[scalar-relativistic PBE0] F–Hf pair (neutral atoms, isolated), lowest state identified, atoms colliding head-on, vs. initial relative kinetic energy (remark: not checked against measurements): closest-approach distance at 300 eV = 0.690 angstrom, closest-approach distance at 1000 eV = 0.4901 angstrom, closest-approach distance at 3000 eV = 0.3353 angstrom
[scalar-relativistic LDA] an isolated pair of neutral V and I atoms, lowest electronic state found, head-on collision, by centre-of-mass energy (remark: not checked against measurements): closest-approach distance at 1000 eV = 0.613 angstrom, closest-approach distance at 3000 eV = 0.4323 angstrom
[scalar-relativistic LDA] Fe–Cu pair (neutral atoms, isolated), lowest state identified, atoms colliding head-on, vs. initial relative kinetic energy (remark: not checked against measurements): closest-approach distance at 1000 eV = 0.524 angstrom, closest-approach distance at 3000 eV = 0.3731 angstrom
[scalar-relativistic ωB97M-V] Na–Se pair (neutral atoms, isolated), lowest state identified, atoms colliding head-on, vs. initial relative kinetic energy (remark: not checked against measurements): closest-approach distance at 1000 eV = 0.454 angstrom, closest-approach distance at 3000 eV = 0.2992 angstrom
[scalar-relativistic PBE0] H–Ag pair (neutral atoms, isolated), lowest state identified, atoms colliding head-on, vs. initial relative kinetic energy (remark: not checked against measurements): closest-approach distance at 1 eV = 1.127 angstrom, closest-approach distance at 3 eV = 1.045 angstrom, closest-approach distance at 10 eV = 0.888 angstrom, closest-approach distance at 30 eV = 0.706 angstrom, closest-approach distance at 100 eV = 0.509 angstrom, closest-approach distance at 300 eV = 0.3466 angstrom
[scalar-relativistic PBE0] C–As pair (neutral atoms, isolated), lowest state identified, atoms colliding head-on, vs. initial relative kinetic energy (remark: not checked against measurements): closest-approach distance at 1 eV = 1.306 angstrom, closest-approach distance at 3 eV = 1.263 angstrom, closest-approach distance at 10 eV = 1.160 angstrom, closest-approach distance at 30 eV = 1.003 angstrom, closest-approach distance at 100 eV = 0.769 angstrom, closest-approach distance at 300 eV = 0.556 angstrom
[scalar-relativistic r2SCAN] Pd–Cs pair (neutral atoms, isolated), lowest state identified, atoms colliding head-on, vs. initial relative kinetic energy (remark: not checked against measurements): closest-approach distance at 1000 eV = 0.725 angstrom, closest-approach distance at 3000 eV = 0.524 angstrom
[scalar-relativistic CCSD(T)] Zn–Tc pair (neutral atoms, isolated), lowest state identified, atoms colliding head-on, vs. initial relative kinetic energy (remark: not checked against measurements): closest-approach distance at 1 eV = 2.126 angstrom, closest-approach distance at 3 eV = 1.887 angstrom, closest-approach distance at 10 eV = 1.609 angstrom, closest-approach distance at 30 eV = 1.349 angstrom, closest-approach distance at 100 eV = 1.066 angstrom, closest-approach distance at 300 eV = 0.827 angstrom
[scalar-relativistic Hartree-Fock] Rb–Y pair (neutral atoms, isolated), lowest state identified, atoms colliding head-on, vs. initial relative kinetic energy (remark: not checked against measurements): closest-approach distance at 1 eV = 2.827 angstrom, closest-approach distance at 3 eV = 2.387 angstrom, closest-approach distance at 10 eV = 1.942 angstrom, closest-approach distance at 30 eV = 1.571 angstrom, closest-approach distance at 100 eV = 1.206 angstrom, closest-approach distance at 300 eV = 0.907 angstrom
[scalar-relativistic r2SCAN] Ca–Rb pair (neutral atoms, isolated), lowest state identified, atoms colliding head-on, vs. initial relative kinetic energy (remark: not checked against measurements): closest-approach distance at 1 eV = 2.779 angstrom, closest-approach distance at 3 eV = 2.262 angstrom, closest-approach distance at 10 eV = 1.808 angstrom, closest-approach distance at 30 eV = 1.451 angstrom, closest-approach distance at 100 eV = 1.094 angstrom, closest-approach distance at 300 eV = 0.814 angstrom
[scalar-relativistic r2SCAN] Cl–Cu pair (neutral atoms, isolated), lowest state identified, atoms colliding head-on, vs. initial relative kinetic energy (remark: not checked against measurements): closest-approach distance at 1000 eV = 0.4908 angstrom, closest-approach distance at 3000 eV = 0.3275 angstrom
[scalar-relativistic PBE0] Al–Au pair (neutral atoms, isolated), lowest state identified, atoms colliding head-on, vs. initial relative kinetic energy (remark: not checked against measurements): closest-approach distance at 1000 eV = 0.568 angstrom, closest-approach distance at 3000 eV = 0.3951 angstrom
[scalar-relativistic r2SCAN] C–Fe pair (neutral atoms, isolated), lowest state identified, atoms colliding head-on, vs. initial relative kinetic energy (remark: not checked against measurements): closest-approach distance at 1000 eV = 0.3349 angstrom, closest-approach distance at 3000 eV = 0.2075 angstrom
[scalar-relativistic r2SCAN] Cd–W pair (neutral atoms, isolated), lowest state identified, atoms colliding head-on, vs. initial relative kinetic energy (remark: not checked against measurements): closest-approach distance at 300 eV = 0.972 angstrom, closest-approach distance at 1000 eV = 0.734 angstrom, closest-approach distance at 3000 eV = 0.540 angstrom
[scalar-relativistic r2SCAN] an isolated pair of neutral He and Ta atoms, lowest electronic state found, head-on collision, by centre-of-mass energy (remark: not checked against measurements; lacks spin-orbit coupling, which matters here): closest-approach distance at 1 eV = 1.670 angstrom, closest-approach distance at 3 eV = 1.417 angstrom, closest-approach distance at 10 eV = 1.161 angstrom, closest-approach distance at 30 eV = 0.921 angstrom, closest-approach distance at 100 eV = 0.664 angstrom
[scalar-relativistic r2SCAN] an isolated pair of neutral Zn and Pt atoms, lowest electronic state found, head-on collision, by centre-of-mass energy (remark: not checked against measurements): closest-approach distance at 300 eV = 0.887 angstrom, closest-approach distance at 1000 eV = 0.663 angstrom, closest-approach distance at 3000 eV = 0.4898 angstrom
[scalar-relativistic r2SCAN] Fe–In pair (neutral atoms, isolated), lowest state identified, atoms colliding head-on, vs. initial relative kinetic energy (remark: not checked against measurements): closest-approach distance at 1000 eV = 0.611 angstrom, closest-approach distance at 3000 eV = 0.4363 angstrom
[scalar-relativistic Hartree-Fock] As–Y pair (neutral atoms, isolated), lowest state identified, atoms colliding head-on, vs. initial relative kinetic energy (remark: not checked against measurements): closest-approach distance at 1 eV = 2.077 angstrom, closest-approach distance at 3 eV = 1.956 angstrom, closest-approach distance at 10 eV = 1.708 angstrom, closest-approach distance at 30 eV = 1.435 angstrom, closest-approach distance at 100 eV = 1.125 angstrom, closest-approach distance at 300 eV = 0.855 angstrom
[scalar-relativistic PBE0] an isolated pair of neutral Ne and Ti atoms, lowest electronic state found, head-on collision, by centre-of-mass energy (remark: not checked against measurements): closest-approach distance at 1000 eV = 0.3973 angstrom, closest-approach distance at 3000 eV = 0.2441 angstrom
[scalar-relativistic PBE0] an isolated pair of neutral Se and Ba atoms, lowest electronic state found, head-on collision, by centre-of-mass energy (remark: not checked against measurements): closest-approach distance at 1 eV = 2.017 angstrom, closest-approach distance at 3 eV = 1.941 angstrom, closest-approach distance at 10 eV = 1.769 angstrom, closest-approach distance at 30 eV = 1.528 angstrom, closest-approach distance at 100 eV = 1.219 angstrom, closest-approach distance at 300 eV = 0.936 angstrom
[scalar-relativistic Hartree-Fock] Te–Ta pair (neutral atoms, isolated), lowest state identified, atoms colliding head-on, vs. initial relative kinetic energy (remark: not checked against measurements): closest-approach distance at 300 eV = 1.000 angstrom, closest-approach distance at 1000 eV = 0.745 angstrom, closest-approach distance at 3000 eV = 0.549 angstrom
[scalar-relativistic MP2] Ru–Pb pair (neutral atoms, isolated), lowest state identified, atoms colliding head-on, vs. initial relative kinetic energy (remark: not checked against measurements; lacks spin-orbit coupling, which matters here; far from CCSD(T), as second order isn't enough): closest-approach distance at 1 eV = 1.930 angstrom, closest-approach distance at 3 eV = 1.866 angstrom, closest-approach distance at 10 eV = 1.724 angstrom
[scalar-relativistic PBE0] Ca–Cd pair (neutral atoms, isolated), lowest state identified, atoms colliding head-on, vs. initial relative kinetic energy (remark: not checked against measurements): closest-approach distance at 1000 eV = 0.596 angstrom, closest-approach distance at 3000 eV = 0.4057 angstrom
[scalar-relativistic MP2] K–Pt pair (neutral atoms, isolated), lowest state identified, atoms colliding head-on, vs. initial relative kinetic energy (remark: not checked against measurements; lacks spin-orbit coupling, which matters here): closest-approach distance at 1 eV = 1.797 angstrom, closest-approach distance at 3 eV = 1.705 angstrom, closest-approach distance at 10 eV = 1.536 angstrom, closest-approach distance at 30 eV = 1.332 angstrom, closest-approach distance at 100 eV = 1.077 angstrom
[scalar-relativistic Hartree-Fock] Cr–Cs pair (neutral atoms, isolated), lowest state identified, atoms colliding head-on, vs. initial relative kinetic energy (remark: not checked against measurements): closest-approach distance at 1000 eV = 0.620 angstrom, closest-approach distance at 3000 eV = 0.442 angstrom
[scalar-relativistic PBE0] Ar–Ti pair (neutral atoms, isolated), lowest state identified, atoms colliding head-on, vs. initial relative kinetic energy (remark: not checked against measurements): closest-approach distance at 1 eV = 2.178 angstrom, closest-approach distance at 3 eV = 1.887 angstrom, closest-approach distance at 10 eV = 1.571 angstrom, closest-approach distance at 30 eV = 1.275 angstrom, closest-approach distance at 100 eV = 0.950 angstrom, closest-approach distance at 300 eV = 0.715 angstrom
[scalar-relativistic PBE0] Zn–Rh pair (neutral atoms, isolated), lowest state identified, atoms colliding head-on, vs. initial relative kinetic energy (remark: not checked against measurements): closest-approach distance at 1 eV = 1.882 angstrom, closest-approach distance at 3 eV = 1.764 angstrom, closest-approach distance at 10 eV = 1.562 angstrom, closest-approach distance at 30 eV = 1.334 angstrom, closest-approach distance at 100 eV = 1.070 angstrom, closest-approach distance at 300 eV = 0.835 angstrom
[scalar-relativistic LDA] Br–Re pair (neutral atoms, isolated), lowest state identified, atoms colliding head-on, vs. initial relative kinetic energy (remark: not checked against measurements): closest-approach distance at 300 eV = 0.920 angstrom, closest-approach distance at 1000 eV = 0.681 angstrom, closest-approach distance at 3000 eV = 0.504 angstrom
[scalar-relativistic r2SCAN] Co–Kr pair (neutral atoms, isolated), lowest state identified, atoms colliding head-on, vs. initial relative kinetic energy (remark: not checked against measurements; r2SCAN's free Co atom has a configuration that isn't the lowest in CCSD(T)): closest-approach distance at 1 eV = 2.062 angstrom, closest-approach distance at 3 eV = 1.812 angstrom, closest-approach distance at 10 eV = 1.534 angstrom, closest-approach distance at 30 eV = 1.287 angstrom, closest-approach distance at 100 eV = 1.016 angstrom
[scalar-relativistic MP2] an isolated pair of neutral N and Na atoms, lowest electronic state found, head-on collision, by centre-of-mass energy (remark: not checked against measurements): closest-approach distance at 1 eV = 1.640 angstrom, closest-approach distance at 3 eV = 1.487 angstrom, closest-approach distance at 10 eV = 1.196 angstrom, closest-approach distance at 30 eV = 0.896 angstrom, closest-approach distance at 100 eV = 0.639 angstrom, closest-approach distance at 300 eV = 0.452 angstrom
[scalar-relativistic Hartree-Fock] Fe–Os pair (neutral atoms, isolated), lowest state identified, atoms colliding head-on, vs. initial relative kinetic energy (remark: not checked against measurements): closest-approach distance at 300 eV = 0.852 angstrom, closest-approach distance at 1000 eV = 0.644 angstrom, closest-approach distance at 3000 eV = 0.4672 angstrom
[scalar-relativistic CCSD(T)] an isolated pair of neutral Mn and Fe atoms, lowest electronic state found, head-on collision, by centre-of-mass energy (remark: not checked against measurements; less sure, as one determinant describes the pair poorly): closest-approach distance at 3 eV = 1.731 angstrom, closest-approach distance at 10 eV = 1.321 angstrom